Within r²SCAN+U, trirutile VTa2O6 is found to have a bulk modulus of 206 GPa.
Within DFT (r2SCAN), Fe13Ga3 [Pm-3m] is found to have a density of 8.06 g/cm³, an energy above competing phases of 23 meV/atom, a cohesive energy of 4.40 eV/atom and a states at Fermi level of 0.63 per eV per atom.
Ti4FeMgO10 [Amm2] was studied in r²SCAN+U, where its density equals 3.89 g/cm³ and its energy above competing phases equals 1 meV/atom. Experiment gives Mg0.5Fe0.5Ti2O5 (alloy, pseudobrookite, Cmcm) a density of 3.904 g/cm³ (X-ray).
Within r²SCAN+DMFT on the frontier bands at 600 K, paramagnetic, VO4Se [P2_1/c] is found to have a gap of the paramagnet by DMFT on the frontier bands of 3.53 eV and a lasting local moment by DMFT on the frontier bands of 1 μB.
Sr3Ni4In4 [I-43m] was studied in DFT (LDA), where its energy of formation equals -0.35 eV per atom.
TaCo3 [R-3m] was studied in DFT (r2SCAN), where its density equals 12.54 g/cm³, its energy above competing phases equals 21 meV/atom, its cohesive energy equals 5.62 eV/atom and its states at Fermi level equals 0.75 per eV per atom. Measurements on TaCo3 (α, Cu3Au type, Pm-3m) find a density of 12.25 g/cm³ (X-ray density, metastable phase, X-ray diffraction).
Within derived from G0W0@HSE06, Ga2MgGeN4 [I-42m] is found to have a widening of HSE06's gap by G0W0 of 0.69 eV.
Within DD-r²SCANH with spin-orbit coupling, Ra3Si4P6 [P21/m] is found to have an excess of the least direct gap over the band gap by DD-r2SCANH of 0.00 eV.